First-principles data

Calculations on Ta₂Se₅ in C2/c with PBE0-1/3 (remark: doubtful) yield a calculated direct band gap of 1.340 eV. With r²SCAN, we obtain for InGa₂AlSb₄ in P3m1 (remark: doubtful: the gap is so narrow that the bands may be inverted) a m_e* of 0.05 m_0.